DFT results

SiMe3(OH) adsorbed on α-quartz SiO2(0001) with 9.7 geminal silanols per nm², intact molecule, surface coverage 0.70 nm^-2
functional: r2SCAN+rVV10
remark: this method missed its lab check
adsorption energy (negative if bound): -0.76 eV